{"formula": "N on Si's site near the interface of SiO2 on Si(001) (model 2)", "case": "0.8 angstroms inside the SiO2 (amorphous) from interface 1", "xc": "r²SCAN", "remark": "one site in one model; one charge is only metastable; includes a wider rearrangement of the stack; its rebonding leaves an atom further out short of a bond; its depth differs with its charge; the same calculation in HSE06 missed its lab check", "thermodynamic transition level ε(+1/0) relative to the Si valence band maximum [eV]": 1.35}